Calculated properties

The band of the Si-O stretch of OH bonded to Si (mixed with the motion of the slab's own bonds; the lower in wavenumber of 2 such; one mode per cell) at the reacting site before the step O-H* + O-MoOCl3* → (O)2MoOCl2* + HCl (earlier: MoOCl4 binds at O-H and loses Cl as HCl) on amorphous SiO2 surface carrying 4.1 × 10¹⁴ OH/cm² (cell area 1.5 nm²) was studied in r²SCAN+rVV10 (remark: one small patch, and a learned potential made the glass), where its average length of the stretching bonds equals 1.621 Å, its interatomic force constant along the bond axis, from the Cartesian Hessian equals 27.6 eV/Å² and its weight of the assigned motion in the band equals 69 %.